First-principles data

Crystal  Space group  Functional  Remark  Enthalpy of formation [eV atom⁻¹]
Ta2AlCo5  C222  r²SCAN  -  -0.12
LiNbOsGe  F-43m  MACE-MPA-0+D3(BJ) (machine-learned potential)  -  -0.39
Cd2Zn3Se3TeS  Cm  PET-OMat-S (machine-learned potential)  -  -0.62
orthorhombic NNb<sub>2</sub>Ta  Cmmm  GGA-PBEsol  -  -0.65
trigonal C<sub>3</sub>HfTi<sub>2</sub>  P3m1  MACE-MPA-0 (machine-learned potential)  doubtful  -0.64
orthorhombic NiO<sub>2</sub>Sb  C222<sub>1</sub>  DFT-LDA  doubtful: it includes the strain energy of another functional's geometry  -1.06
rhombohedral GeMg<sub>2</sub>O<sub>6</sub>Sn  R3  DFT-LDA  doubtful: it includes the strain energy of another functional's geometry  -2.46
orthorhombic As<sub>2</sub>BaCdSr  Cmc2<sub>1</sub>  rev-vdW-DF2  doubtful: it includes the strain energy of another functional's geometry  -1.01